Computed values

LAK on r2SCAN geometries gives an In atom (bonded to 5 O; 3.31 Å from the defect) at an O vacancy (charge 0; the missing O was bonded to 1 In, 1 Ga and 2 Zn; nearest metals Ga at 1.7 Å, Zn at 1.8 Å, Zn at 2.3 Å, In at 2.4 Å and Zn at 3.2 Å) in a-InGaZnO4 (remark: such values missed their lab check, which had only other elements; a learned potential made the glass) a quadrupole coupling C_Q of ¹¹⁵In of 279 MHz.